DFT results

With r2SCAN, we obtain for ScWN₃ (C2/c) a bulk modulus K of 129 GPa.